Calculated properties

At the GGA-PBEsol level, KI in Fm-3m shows a lattice constant a of 7.006 Å, a density of 3.207 g/cm³ and a mean distance to the nearest neighbour of 3.503 Å. When it is measured, a = 7.066 Å (starting material, X-ray diffraction) and the density is 3.1257 g/cm³.